First-principles data

Compound, Space group, Case, Functional, Remark, Result
ordered Rb0.75K0.25H, Pm-3m, -, HSE, -, calculated largest energy gap near the Fermi level 3.596 eV; calculated E_gap (HOMO-LUMO) 3.596 eV
Zr2TiSiO8, Pm, -, r²SCAN, -, formation energy per atom -3.22 eV atom⁻¹
(110)-oriented Hf3Fe2In surface, P4/mmm, 12.9 Å thick, GGA-PBEsol, -, electron work function 4.28 eV
V4GaGe, P4/mmm, -, PET-OMat-S (machine-learned potential), -, Voigt–Reuss–Hill shear modulus 78.57 GPa; E_VRH 203.4 GPa; stiffness matrix element C11 236.6 GPa; stiffness matrix element C12 143.6 GPa; stiffness matrix element C13 111.1 GPa; stiffness matrix element C33 277.5 GPa
Ag2O3 (silver(III) oxide), Fdd2, "point defect Al_Ag, 1 in every 12 substituted", HSE, -, calculated largest energy gap near the Fermi level 1.413 eV; calculated E_gap (HOMO-LUMO) 1.413 eV
WSe6ICl6, P-1, "point defect P_Se (site 3 of 3), 1 in every 12 substituted", r²SCAN+D3(BJ), -, N(E) within ~0.4 eV of E_F 0.532 states/eV per atom
Sn3Ge4C, P3m1, "(11-20) surface, 6.1 Å film", r²SCAN+rVV10, doubtful, N(E) within ~0.2 eV of E_F 0.227 states/eV per atom
Zr3Pd3Zn2Al, Amm2, "point defect Pd_i[0], 27-atom simulation cell", optB86b-vdW, -, N(E) within ~0.4 eV of E_F 0.634 states/eV per atom
ZrTi2WC4, C2/m, -, PET-OMat-S (machine-learned potential), -, K_0 260 GPa
Sr2HfTiO6, C2/m, "point defect In_Ti, 1 in every 4 substituted", MACE-MPA-0 (machine-learned potential), -, substitutional energy 6.08 eV
Ge2Si3C3, Pm, "point defect V_Ge[0] (site 1 of 2), 32-atom simulation cell", rev-vdW-DF2, -, N(E) within ~0.4 eV of E_F 0.138 states/eV per atom
(010)-oriented Ca2Mn2P2N surface, C2/m, 3.7 Å thick, MACE-MPA-0 (machine-learned potential), -, surface energy σ 1.32 J m⁻²
In4P2AsSb, P3m1, -, HSE, doubtful: the gap is so narrow that the bands may be inverted, average electron effective mass 0.04 m_0
BaSr3Cu4O6, P1, -, GGA-PBEsol, -, formation energy per atom -1.74 eV atom⁻¹
(001)-oriented Zn2NI surface, Pnma, 11.8 Å thick, HISS, -, EA 3.69 eV
Ba2La4As3N2, I4/mmm, -, vdW-DF3-opt2, doubtful: it includes the strain energy of another functional's geometry, formation energy per atom -1.32 eV atom⁻¹
(100)-oriented SrCo2Ga2 surface, I4/mmm, 6.2 Å thick, HISS, doubtful: it includes the strain energy of another functional's geometry, surface energy σ -0.06 J m⁻²
(100)-oriented FePdNi4 surface, C2/m, 3.8 Å thick, HSE, -, magnetic moment per atom 1.25 μ_B/atom
(100)-oriented RbKSb2S4 surface, C2, 19.0 Å thick, HSE, -, surface energy σ 0.22 J m⁻²
MgBe2P2, P-3m1, "(11-20) surface, 10.9 Å film", GGA-PBEsol, -, EA 3.80 eV
NbWMo3, I4mm, -, r²SCAN, -, lattice parameter along the a axis 3.178 Å; unit-cell edge length c 15.97 Å; crystallographic density D_x 11.62 g/cm3; average distance from each atom to its closest neighbor 2.735 Å; shortest interatomic distance 2.722 Å
NiBi2O6, Pnnm, "point defect Bi_i[0], relative to the pure elements, supercell of 36 atoms", LDA, doubtful: it includes the strain energy of another functional's geometry, formation enthalpy -2.56 eV
SrNiGa3, I4mm, "point defect B_i[0], 25-atom simulation cell", GGA-PBEsol, -, N(E) within ~0.4 eV of E_F 0.432 states/eV per atom
YSc5SiSe3S2, Cm, -, N12, -, N(E) within ~0.4 eV of E_F 0.471 states/eV per atom